| crystal | symmetry | system | theory | remark | result |
|---|---|---|---|---|---|
| wurtzite AlN co-doped with Zn (16.7% of cation sites) and Ti (16.7% of cation sites) | - | (0001) film, biaxial strain ε = -2%, one Al32Zn8Ti8N48 quasirandom cell, no domain walls | r²SCAN+rVV10 | not checked against measurements | piezoelectric constant e33 1.10 C/m²; piezoelectric constant e31 -0.66 C/m²; piezoelectric constant e15 -0.37 C/m²; piezoelectric constant e31,f of a clamped film -1.06 C/m² |
| the reaction MoF5(g) + 13/12 Si3H8(g) → MoSi2(s) + 5/4 SiF4(g) + 13/3 H2(g) | - | - | ωB97M(2) with measured sublimation enthalpies and rev-vdW-DF2's formation energy of the solid | the same calculation in ωB97M-V missed its lab check | reaction enthalpy at 298 K -9.26 eV |
| Ru | P6_3/mmc | suspended (11-20)-oriented film, 1.35 nm in thickness,, 10 ML, T = 300 K, I ∥ [1-100] | r²SCAN | not checked against measurements; magnetic here, unlike the bulk, perhaps spuriously; functionals differ widely on its moments | ballistic conductance per width (Fermi level shifted by -0.2 eV) 11.3 G₀/nm; ballistic conductance per width (Fermi level shifted by -0.1 eV) 12.3 G₀/nm; ballistic conductance per width (Fermi level shifted by +0.1 eV) 14.7 G₀/nm; ballistic conductance per width (Fermi level shifted by +0.2 eV) 15.2 G₀/nm |
| the aqueous reaction CH3C(O)OOH + GeF(SiH3)3 → CH3COOH + GeF(SiH3)2(OSiH3) | - | undissociated molecules at 1 mol/L in pure water, no explicit solvent | LC-ωPBE-D3(BJ)/SMD//B3LYP-D4 | checked against only a few measurements | Gibbs energy of reaction at 25 °C -435.9 kJ/mol |
| polar orthorhombic (Pca21) Hf0.5Zr0.5O2 with Sc on 6.25% of the cation sites, compensating vacancies on 1.56% of the O sites and uncompensated vacancies on 3.12% of the O sites | - | stress-free, one quasi-random Hf15Zr15Sc2O61 cell, uniform polarization reversal with oxygen crossing the cation planes, through Pbcm | r²SCAN | not checked against measurements | switching barrier 160.3 meV per formula unit; energy of the reversed state relative to the start, with the dopants left in place 16.5 meV per formula unit; spontaneous polarization (half the charge switched along c) 67.8 μC/cm² |
| asymmetric 38.8° grain boundary (-8 -11 10)/(16 -5 -2) (Σ95) in fcc Ir | - | - | r²SCAN | - | radius of the largest interstitial hole, to the nearest nucleus 2.23 Å |
| F substituting for O in a stack of amorphous SiO2 sandwiched between Mo(110) electrodes, with 1.8 nm⁻² of excess O | - | 3.2 Å from the electrode's outer plane at interface 1, in the amorphous SiO2, at a site bonded to 2 Mo + 1 Si, 8.9×10¹³ per cm² | LAK | one site in one model; the defect moves or rebonds away from this site; includes another atom's leaving its site; includes a wider rearrangement of the stack; not checked against measurements | formation energy at the electrode's Fermi level (against F2 molecules and O2 molecules) -0.47 eV |
| CrBr + Br⁻ channel of DEA to gaseous CrBr2 | - | - | B2GP-PLYP-D3(BJ)//ωB97X-D3(BJ) | not checked against measurements | thermochemical threshold energy at 0 K -0.13 eV |
| anatase TiO2 with 2 Al for Ti and 2 Cl for O in 8 formula units | - | lowest arrangement found, stress-free, space group P-1, the ideal anatase cell's axes a ≤ b | PBEsol on r²SCAN+rVV10 geometries | not checked against measurements | mean Born effective charge of O along a -2.88 e; mean Born effective charge of O along b -2.64 e; mean Born effective charge of O along c -1.92 e; mean Born effective charge of Cl along a -0.46 e; mean Born effective charge of Cl along b -1.77 e; mean Born effective charge of Cl along c -1.34 e |
| isolated neutral Si–W diatomic system | - | vs. E_cm, classical scattering on the repulsive part of V(r), lowest state found | scalar-relativistic Hartree-Fock | not checked against measurements | momentum-transfer cross section (at 100 eV) 4.02 Å²; momentum-transfer cross section (at 300 eV) 2.45 Å²; momentum-transfer cross section (at 1000 eV) 1.25 Å²; momentum-transfer cross section (at 3000 eV) 0.637 Å² |
| GaN | - | zirconium-for-gallium substitution (Zr(Ga)) | r²SCAN with HSE06 band edges | a further charge may be stable; this method missed its lab check | highest stable charge 1 e; lowest stable charge 0.00 e |
| *CH3C(C)CH2 → *CH3C(C)CH + *H over Rh(111) | - | - | optB88-vdW//rev-vdW-DF2 | the same calculation in rev-vdW-DF2 missed its lab check | activation barrier from the adsorbed reactant 0.63 eV |
| gaseous InCl2(StBu) | - | name: (tert-butanethiolato)dichloroindium | ωB97M-V without VV10//ωB97X-D3(BJ) | - | dipole moment 3.76 D |
| Gd-doped wurtzite GaN with Gd on 25% of cation sites | - | no applied stress, one quasirandom Ga36Gd12N48 supercell, lowest-energy route found for polarity inversion of 48 f.u., path unconstrained | LDA | not checked against measurements | switching barrier 89.9 meV per formula unit |
| reaction Al(N(CH3)2)(CH3)* → Al(CH3)* + N(CH3)2* on Mo(110) | - | - | rev-vdW-DF2 | - | Al-N distance in the transition state (breaking bond) 2.74 Å; magnitude of the transition state's imaginary frequency (rigid slab) 122 cm-1; net Bader charge on the adsorbate in the transition state 0.10 e; zero-point correction to the forward barrier -0.02 eV |
| amorphous In-Zn oxide (In:Zn = 1:2) | - | O atom (bonded to 4 Zn; 3.56 Å from the defect) at an O vacancy (charge 0; the missing O was bonded to 2 In and 2 Zn; nearest metals Zn at 1.7 Å, In at 1.8 Å, In at 2.1 Å, Zn at 2.9 Å and Zn at 3.5 Å) | LAK on r²SCAN geometries | such values missed their lab check; a learned potential made the glass; it may ionize in a larger cell | quadrupole coupling C_Q of ¹⁷O -0.69 MHz |